Calculated properties

We ran r2SCAN+U on triclinic CrCuF<sub>8</sub> [P-1] and found that its calculated least direct gap is 1.20 eV.
We ran HSE06 hybrid DFT on VPtAl [F-43m] and found that its calculated least direct gap is 0.87 eV.
We ran r2SCAN+rVV10 on tetragonal KNbO<sub>2</sub>S [P4mm] and found that its calculated least direct gap is 2.03 eV.
We ran r2SCAN meta-GGA on monoclinic BLiO<sub>8</sub>W<sub>2</sub> [P2<sub>1</sub>] and found that its calculated least direct gap is 2.39 eV.